DFT results

At the detailed balance with unit sticking on RPBE//rev-vdW-DF2 level, RuOF4 on the (0001) surface of ruthenium (remark: the same calculation in rev-vdW-DF2 missed its lab check on binding energies) shows a desorption rate constant at 200 °C, log10(k/s⁻¹) of -13.8, a desorption rate constant at 300 °C, log10(k/s⁻¹) of -8.4 and a desorption rate constant at 400 °C, log10(k/s⁻¹) of -4.6. According to r2SCAN ΔSCF on HSE06 geometries, an Al atom (bonded to 3 O at 1.68 to 1.73 Å; 2.0 Å from the defect's centre; 4.6 Å into the amorphous Al2O3 from the interface at the Ga face (0001) of GaN) at an O vacancy (charge +2; 4.8 Å into the amorphous Al2O3 from the interface at the Ga face (0001) of GaN) in a stack of Al2O3/GaN(0001) stack (remark: atoms' shifts narrowly missed their lab check; one small model of the interface; the glass has partly ordered; includes a wider rearrangement of the stack; the frozen core made Al's shifts 12% off in test molecules; not converged with the cell's size) has a ΔBE (Al 2p, same atom, with defect minus without) of 1.80 eV. At the HISS level, N on O's site with added H near the interface of amorphous HfO2 on amorphous InGaZn4O7 (2.7 Å into the amorphous InGaZn4O7 from interface 1) (remark: one site in one model; not checked against measurements) shows an energy released on binding a free H atom, with the defect in charge state 0 both before and after of 4.26 eV and an E_b(H) at E_F = E_C of a-InGaZn4O7 (vs. free H atom, E_b > 0 means bound) of 3.46 eV. According to r2SCAN meta-GGA, a Ga atom (with a share of the trapped electrons; neighbours O at 1.89, 1.90 and 1.99 Å; nearest metal Ga at 2.45 Å; 3.46 Å from the defect) at interstitial H (charge -1; as a hydroxyl; nearest metals Ga at 2.4 Å, Zn at 2.7 Å, Ga at 2.9 Å, In at 3.1 Å and In at 3.2 Å) in amorphous 1:3:2 indium-gallium-zinc oxide (remark: such values missed their lab check; a learned potential made the glass; metals trap two of the electrons, and in HSE06 such forms are almost never as stable as charge +1; includes a lasting rearrangement of the glass) has a ⁷¹Ga quadrupole coupling C_Q (eQV_zz/h) of 31.9 MHz and an asymmetry parameter η of the electric field gradient tensor of 0.82. At the r2SCAN+rVV10 level, single Ti atom on suspended 1H-MoS2 monolayer with three S-column vacancies surrounding a single ring (at the saddle point for penetration through the sheet) shows an atom–sheet distance, measured from the sheet's mid-plane of 0.43 angstrom, a net atomic charge of Ti from Bader analysis of 1.03 e, a Hirshfeld atomic spin moment, Ti of 0.33 μ_B, a total spin moment M_tot of 2 μ_B, a minimum Ti–Mo distance of 2.18 angstrom and a minimum Ti–S distance of 2.57 angstrom. At the r2SCAN meta-GGA level, interstitial Sn in amorphous Si3N4 (q = 0 e, averaged over the simulation cells) (remark: a learned potential made the glass; an electronic state is unsure) shows a Bader charge of Sn at the migration saddle point of 0.95 e, a total magnetisation at the diffusion saddle point of 0 μ_B, a d_NN(Sn) at the migration transition state of 2.10 angstrom and a strain energy of the amorphous host at the migration saddle point of 6.44 eV. According to r2SCAN on HSE06 geometries, a V_In-Al_Zn pair in monoclinic IGZO (InGaZnO4) in P2/m, no. 10 (Ga and Zn ordered in rows, charge -1, spin 1/2, on the In site with 6 O at a mean 2.19 Å, about Cs symmetry, nucleus: Zn with 5 O at 1.96 to 2.22 Å, 2.02 Å from the atom with the most spin) has a zinc-67 nuclear quadrupole coupling constant (NQCC) of -11.0 MHz and a spin density integrated over the atom's Voronoi cell of 0.022 electrons. According to CCSD(T)//ωB97X-D3(BJ), the gas-phase dissociative electron attachment e⁻ + iPrOH → CH3CHOH + CH3⁻ (parent molecule: isopropanol) (remark: not checked against measurements) has a 0 K thermochemical threshold energy of 3.62 eV.